{"compound": "Ca₂CuUS₅", "space_group": "Cmc2₁", "method": "r2SCAN shifted to the HSE06 gap", "long-wavelength refractive index": 2.49, "ε_inf": 6.20, "n(589 nm)": 2.86, "birefringence Δn at long wavelengths": 0.262, "refractive-index anisotropy at 589 nm": 0.572, "photon energy at which the direct absorption coefficient reaches 1 μm⁻¹ [eV]": 1.78}
{"compound": "Mg₂Ag₂Al", "space_group": "C2/c", "method": "r2SCAN meta-GGA", "imaginary part of the dielectric constant due to interband transitions at 0.5 eV": 46, "imaginary part of the dielectric constant due to interband transitions at 0.75 eV": 27, "imaginary part of the dielectric constant due to interband transitions at 1 eV": 25, "imaginary part of the dielectric constant due to interband transitions at 1.25 eV": 24, "imaginary part of the dielectric constant due to interband transitions at 1.5 eV": 25, "imaginary part of the dielectric constant due to interband transitions at 2 eV": 29}